Simulation summary

bare monoclinic HfO2(001), surface Hf atom (bonded to 6 O, and to S of the adsorbate; 1.0 Å below the adsorbate-free surface's top heavy atom) beside reacted EtSH (split into C2H5S (on Hf) and H (on O)), coverage 0.95 per nm² by r2SCAN+rVV10 (remark: the surface is metastable, as it has a lower form; other products may be lower) -> minimum Hf–O bond length 1.96 Å, max. Hf-O bond distance 2.71 Å, Hf(surface)-S(adsorbate) bond distance 2.71 Å